Computed values

HSE06 predicts that a Si-site vacancy close to the SiO2/Si0.25Ge0.75(001) interface with relaxed Si0.25Ge0.75 (0.2 Å into the amorphous SiO2 from interface 1, at a site bonded to 2 O + 2 Si) (remark: one site in one model; one charge is only metastable; the defect moves or rebonds away from this site; includes a wider rearrangement of the stack; this method missed its lab check) has a thermodynamic charge-state transition energy (0/-1) from the valence band top of Si0.25Ge0.75 of 0.98 eV, an E_CBM(Si0.25Ge0.75) − ε(0/-1) of -0.15 eV, a (0/-1) charge transition level above the a-SiO2 VBM of 5.33 eV and a trap level (0/-1) below E_C of a-SiO2 of 2.14 eV.